Simulation summary

| Compound | Space group | System | Method | Remark | Result |
|---|---|---|---|---|---|
| clean diamond(100) in the symmetric-dimer (2×1) structure | - | surface C atom (bonded to 3 C, and to Hf of the adsorbate; 0.1 Å above the adsorbate-free surface's top heavy atom) beside reacted Hf(NMe2)4 (split into C8H23HfN4 (on C) and H (on C)), at a coverage of 0.99/nm² | r2SCAN+rVV10 | other products may be lower | shortest bond length C-C 1.53 Å; longest bond length C-C 1.63 Å; bond length C-Hf (to the adsorbate) 2.32 Å |
| (111)-oriented bixbyite Y$_2$O$_3$ with a clean surface | - | reaction YCl3* + CO(g) → YCl3(CO)* at a top Y atom (originally bonded to 5 O), surface area of 1.94 nm² per cell | r2SCAN+rVV10 | not checked against measurements; a state may be metastable | reaction energy of the ligand's uptake 0.27 eV |
| surface reaction CH$_2$CCH_ads → CH$_2$_ads + CHC_ads on NiAl(100), Al termination | - | - | harmonic transition-state theory on optB88-vdW//rev-vdW-DF2 | the same calculation in rev-vdW-DF2 missed its lab check on barriers | log10 of the forward rate constant in s⁻¹ (200 °C) -5.8; log10 of the forward rate constant in s⁻¹ (300 °C) -2.5; log10 of the forward rate constant in s⁻¹ (400 °C) -0.1; log10 of the backward rate constant in s⁻¹ (300 °C, per site at unit coverages) -1.6 |
| cubic BN (F-43m) with a 6.25% Se fraction on the N sublattice (5.3×10²¹ cm⁻³) | - | periodically doped with neutral impurities, r2SCAN cell parameters from before doping, excluding SOC | LAK on r2SCAN geometries | not checked against measurements | band velocity relative to the undoped band's (corrected for the array's band folding, at the Fermi surface) 1; spectral weight kept by the unfolded band (at the Fermi surface) 83 %; share of the band on Se (at the Fermi surface) 11 %; share of the band on the replaced atom before doping (at the Fermi surface) 2.0 % |
| amorphous oxide of Ga and Zn in the atomic ratio 2:1 | - | O atom (bonded to 3 Ga and 1 Zn at 1.85 to 2.34 Å), no defects, quench #5 | r2SCAN meta-GGA | such values missed their lab check; a learned potential made the glass | quadrupole coupling C_Q of ¹⁷O 3.28 MHz; field-gradient asymmetry η 0.66 |
| 4H-SiC | - | H interstitial next to a substitutional Ti impurity at the Si site (H$_{\mathrm{i}}$–Ti$_{\mathrm{Si}}$), Si_k site, net magnetic moment 0 μB when the charge is +1 and 1 μB when it is 0 | r2SCAN meta-GGA | one charge is never the lowest (negative U) | mass-weighted displacement ΔQ between the charge states (+1/0) 3.04 amu^½ Å; largest displacement of an atom between the charge states (+1/0) 0.76 Å |
| monoclinic HfO$_2$ | - | substitutional Mg impurity at the Hf site next to a substitutional C impurity at the O site (Mg$_{\mathrm{Hf}}$–C$_{\mathrm{O}}$), charge 0, spin 1, on the O site with 3 Hf at a mean 2.08 Å, about C1 symmetry, nucleus: C with 1 O at 1.33 Å, 3 Hf at 2.34 to 2.74 Å and 1 Mg at 2.36 Å, part of the defect and with the most spin | r2SCAN on HSE06 geometries | the ground state is unsure; in a test radical the isotropic part was over 25% off the all-electron value | isotropic ¹³C hyperfine coupling a 105 MHz; axial ¹³C hyperfine coupling b (A∥ = a + 2b) -33.0 MHz |
| TiSi$_2$ | Cmcm, no. 63 | nitrogen trapped by the titanium vacancy | PBEsol on rescaled r2SCAN geometries | not checked against measurements | log10 of the vacancies per host atom needed to trap half of the N (100 °C) -12.7; log10 of the vacancies per host atom needed to trap half of the N (400 °C) -7.4; log10 of the vacancies per host atom needed to trap half of the N (800 °C) -4.9 |
| Ni3Si | Pm-3m | dissolved Ag, rich limits set by the pure elements or spontaneous vacancies, ignoring other compounds | r2SCAN meta-GGA | not checked against measurements | equilibrium activation energy of diffusion as an interstitial, from its most stable site (Ni-rich) 5.33 eV; equilibrium activation energy of diffusion as an interstitial, from its most stable site (Si-rich) 5.60 eV |
| AlAs | F$\bar{4}$3m, no. 216 | tensile loading in the [210] direction, uniaxial stress state | r2SCAN meta-GGA | - | transverse strain (perpendicular to the load and to [001], at 15% tensile strain) -0.6 %; transverse strain (perpendicular to the load and to [001], at 17.5% tensile strain) -0.4 %; transverse strain (perpendicular to the load and to [001], at 20% tensile strain) -0.1 %; transverse strain (perpendicular to the load and to [001], at 22.5% tensile strain) 0.2 %; transverse strain (perpendicular to the load and to [001], at 25% tensile strain) 0.4 %; transverse strain (perpendicular to the load and to [001], at 27.5% tensile strain) 0.6 % |
| H-precovered AlN(000$\bar{1}$), reaction site excepted | - | reaction C2H5* → C2H5(g) (desorption of a radical) at a surface N atom, three out of four top-layer atoms carry H, as does an N next to the site, 1.00 nm² simulation cell | rev-vdW-DF2//r2SCAN+rVV10 | not checked against measurements | desorption energy 3.65 eV |
| transition state in the aqueous cleavage of the Ge-Ge bond of GeH2(GeH3)-GeH3 (a cluster model of germanium) by HF2⁻ | - | 1 further explicit water, etchant at 1 mol/L, direct path with no adduct; at this point: 2 Ge-F bonds form, Ge-Ge breaks and H transfer | B3LYP-D4/C-PCM | - | Ge-Ge distance (bond to the leaving group) 3.918 Å; magnitude of the imaginary frequency 49 cm-1 |
| NH$_2$- and NH-covered beta-phase Si$_3$N$_4$(0001) (6.0 and 6.0 per nm², respectively) | - | N atom (in a molecule with no bond to the surface; bonded to 2 C and Si; accepting an H bond from N; one of 3 alike) of intact adsorbed SiH(NMe2)3, at a coverage of 0.67/nm² | HSE06 ΔSCF on r2SCAN+rVV10 geometries | its lab check passed, but had no case like this | core-level N 1s binding energy (from the vacuum level of the adsorbate-free surface, calibrated to one measured line) 403.21 eV; core-level N 1s binding-energy shift (relative to the substrate's own line) 2.78 eV |
| amorphous oxide of Ga and Zn in the atomic ratio 1:1 | - | Zn atom (bonded to 5 O at 1.96 to 2.21 Å), no defects, quench #3 | HSE06 on r2SCAN geometries | such values missed their lab check; a learned potential made the glass | quadrupole coupling C_Q of ⁶⁷Zn -13.3 MHz |
| zircon (ZrSiO$_4$) | - | substitutional La impurity at the Zr site next to a substitutional La impurity at the Zr site (La$_{\mathrm{Zr}}$–La$_{\mathrm{Zr}}$), charge +2, spin 2, about C2 symmetry, nucleus: O with 1 Si at 1.65 Å and 2 Zr at 2.20 to 2.30 Å, 2.3 Å from the atom with the most spin, mean of 2 alike | HSE06 hybrid DFT | the defect's images may have set the spin's place | isotropic ¹⁷O hyperfine coupling a -11.4 MHz; axial ¹⁷O hyperfine coupling b (A∥ = a + 2b) -11.8 MHz; quadrupole coupling eQVzz/h of ¹⁷O 3.51 MHz; field-gradient asymmetry η 0.65; net spin on the atom (in its Voronoi cell) 0.283 electrons; net s spin on the atom (in its PAW sphere) 0.007 electrons |
| RuTi | Pm-3m | Cl trapped at a vacancy of Ru, Cl next to 4 Ti and 1 Ru | RPBE on rescaled r2SCAN geometries | not checked against measurements | binding energy of interstitial Cl to the vacancy (positive if they attract, without zero-point energy) 4.26 eV; binding energy of interstitial Cl to the vacancy (positive if they attract, with zero-point energy from r2SCAN) 4.28 eV |
| Ir(EtCp)(CO)2 adsorbed on Ir(111) precovered with 5.6 CO per nm² | - | 1.61 nm² cell | r2SCAN+rVV10//rev-vdW-DF2 | the same calculation in rev-vdW-DF2 missed its lab check on clean surfaces; an adsorbate's ring lies on the surface, and has nearly left its metal; it binds differently on the clean surface | change in adsorption energy from the clean surface (positive if weaker) 0.99 eV |
| a shorted capacitor of polar (Pca21) Hf0.5Zr0.5O2 (001) between Ti-ended TiN(111) electrodes | - | 8 cation planes thick, ordered alloy, rock-salt TiN strained to fit the film, abrupt single-domain model, polarization counted from cubic fluorite, with 1/2 O removed and 1/2 N added for each outermost cation at its top interface, polarized toward the top interface | r2SCAN+rVV10 | not checked against measurements; the film became distorted at an interface | out-of-plane zero-field polarization of the structure in the film's middle (counted from cubic fluorite) 51.1 μC/cm²; electric displacement field in the film's middle 49.9 μC/cm²; out-of-plane strain in the film's middle (relative to the bulk at the same in-plane lattice) 0.2 %; mean out-of-plane polar cation-anion offset in the bulk 0.29 Å |
| Ru substituting for W at the (103)[010] symmetric tilt grain boundary in C11b WSi2 | - | substituting for W 2.0 Å from the boundary plane, one solute atom per 1.00 nm² | r2SCAN meta-GGA | not checked against measurements | segregation energy from a substitutional site in bulk WSi2 (negative if bound) -0.39 eV |
| Ge(110), with one H on each top Ge atom | - | etch step (*Ge)(*GeH)GeCl2 + HCl(g) → (*GeH)GeCl3 + *GeH (HCl breaking the Ge-Ge back bond; once the site has reacted with 1 HCl), 1.36 nm² cell | r2SCAN+rVV10 | - | length of the new Ge-Cl bond in the product 2.17 Å; length of the new Ge-H bond in the product 1.54 Å |
| GaN | - | substitutional Mg impurity at the Ga site next to a substitutional B impurity at the Ga site (Mg$_{\mathrm{Ga}}$–B$_{\mathrm{Ga}}$), charge state 0, total spin 1/2, approximate point group C1 | PBEsol on HSE06 geometries | - | net spin on all the B atoms 0.00 electrons; net spin on all the Ga atoms 0.00 electrons; net spin on all the Mg atoms 0.00 electrons; net spin on all the N atoms 1.00 electrons |
| In-Ga-Zn oxide (amorphous, 2:1:3 metal atomic ratio) | - | In atom (bonded to 5 O at 2.09 to 2.25 Å), no defects, quench #6 | r2SCAN meta-GGA | such values missed their lab check, which had only other elements; a learned potential made the glass | quadrupole coupling C_Q of ¹¹⁵In 121 MHz; field-gradient asymmetry η 0.73 |
| YAG (Y$_3$Al$_5$O$_{12}$) | - | Au interstitial (Au$_{\mathrm{i}}$) | r2SCAN with HSE06 band edges | a lower state may be missing; spin-orbit coupling matters here, and is left out; less sure for a partly filled d or f shell; a charge may not be stable; an unsure finite-size correction; the carriers may be the host's own; the host's gap may be too narrow | transition level above valence band (+5/+3) 0.11 eV; transition level below conduction band (+5/+3) 6.14 eV |
| monoclinic ZrO$_2$ | - | substitutional Pt impurity at the Zr site (Pt$_{\mathrm{Zr}}$), charge -3, spin 1/2, about C1 symmetry, nucleus: O with 4 Zr at 2.10 to 2.30 Å, 4.63 Å from the atom with the most spin | HSE06 hybrid DFT | this charge is never the stable one | principal ¹⁷O hyperfine value (smallest in size) -3.24 MHz; principal ¹⁷O hyperfine value (middle in size) -3.26 MHz; principal ¹⁷O hyperfine value (largest in size) -6.57 MHz; core-polarization part of the isotropic ¹⁷O hyperfine coupling 0.76 MHz |
| V_Ga near the interface of SiO$_2$ on polar Al$_{0.25}$Ga$_{0.75}$N surfaces | - | 0.8 Å into the Al0.25Ga0.75N from interface 1, the metal face, (0001), of Al0.25Ga0.75N against SiO2, at a site bonded to 3 N + 1 O | r2SCAN meta-GGA | one site in one model; a metastable level in HSE06; includes a wider rearrangement of the stack; not converged with the cell's size; the same calculation in HSE06 missed its lab check | transition level above valence band of Al0.25Ga0.75N (0/-1) 1.62 eV; transition level above valence band of Al0.25Ga0.75N (-1/-2) 1.34 eV |
| a Si dangling bond (backed by two Si and one Ge) near the interface of HfO2/SiO2 on Si0.75Ge0.25(001) strained to Si | - | 0.4 Å into the Si0.75Ge0.25 from interface 1, the upper (001) face of Si0.75Ge0.25 against SiO2, total charge 0, reaction: Si-H + H2O → Si-OH + H2 | HISS | one path at one site in one model; the products have a lower arrangement; not checked against measurements | reverse barrier 1.66 eV |
| hexagonal WSe$_2$ (2H, P63/mmc) with 6.25% Cl occupancy of the Se site (2.0×10²¹ Cl atoms/cm³) | - | bulk layered host at its undoped r2SCAN+rVV10 lattice constants, regularly spaced neutral dopants, without spin-orbit effects | r2SCAN on r2SCAN+rVV10 geometries | the same calculation in HSE06 missed its lab check | optical effective mass along c (undoped host with as many electrons in rigid bands) 0.604 m_e; optical effective mass perpendicular to c (undoped host with as many electrons in rigid bands) 0.652 m_e |
| the product complex of the gas-phase ligand exchange PtF6 + TiCl4 → PtClF5 + TiCl3F | - | triplet | PBE0-D3(BJ)//ωB97X-D3(BJ) | not checked against measurements; strong spin-orbit coupling is left out | enthalpy at 298 K relative to the separated reactants -208.8 kJ/mol |
| antipolar orthorhombic (Pbca) HfO2 with La on 12.5% of the cation sites and compensating vacancies on 3.12% of the O sites, with the dopants filling adjacent cation planes in turn, normal to the polar phase's a axis | - | stress-free, Hf28La4O62 cell | r2SCAN+rVV10 | - | effective coordination number of La 7.0; mean bond length of La 2.434 Å; effective coordination number of Hf 6.5; mean bond length of Hf 2.125 Å; effective coordination number of O 3.2; mean bond length of O 2.137 Å |
| aqueous-phase hydrolysis of the Zr-O linkage by H$_3$O⁺ in the Zr(OH)$_3$-OZr(OH)$_3$ cluster representing ZrO$_2$ | - | hydrolysis reaction, 4 additional explicit waters, etchant concentration 1 mol/L | ωB97M-V/SMD//B3LYP-D4 | this method missed its lab check; the change with temperature is unreliable; the metal has fewer neighbors than in many solids, so may react far more easily than its film; the metal may hold too few waters; ωB97M-V's barriers on metals are below measured ones; forms with a further bridge, which can be much lower, were left out | Gibbs energy barrier at 80 °C (largest rise from the reactants or any minimum reached first) 55.9 kJ/mol; log10 of the Eyring rate per bond in s⁻¹ (80 °C, 1 mol/L of etchant) 4.6; Gibbs energy barrier at 160 °C (largest rise from the reactants or any minimum reached first) 57.2 kJ/mol; log10 of the Eyring rate per bond in s⁻¹ (160 °C, 1 mol/L of etchant) 6.1 |
| clean Co(0001) | - | Cl atom (bonded to Ti, and to Co of the surface; one of 2 alike) of intact adsorbed TiCl4, at a coverage of 1.19/nm² | r2SCAN ΔSCF on r2SCAN+rVV10 geometries | not checked against measurements | core-level Cl 2p3/2 binding-energy shift (relative to Cl bonded to Ti in gaseous TiCl4, after adding the adsorbate-free surface's work function) -2.65 eV; initial-state part of the Cl 2p3/2 shift (relative to Cl bonded to Ti in gaseous TiCl4, after adding the adsorbate-free surface's work function) -0.25 eV; final-state (screening) part of the Cl 2p3/2 shift (relative to Cl bonded to Ti in gaseous TiCl4, after adding the adsorbate-free surface's work function) -2.40 eV |
| Si dangling bond (backed by three O) with added O near the interface of nitrided SiO2 on Si(001) | - | 5.9 angstroms inside the SiO$_2$ (amorphous) from interface 1 | HSE06 hybrid DFT | one site in one model; the passivant also bonds to other atoms | net spin moment (charge state -1) 0.00 μB; length of the O atom's shortest bond, to Si (charge state -1) 1.578 Å; intrinsic atomic orbital (IAO) charge of the O atom (charge state -1) -0.95 e |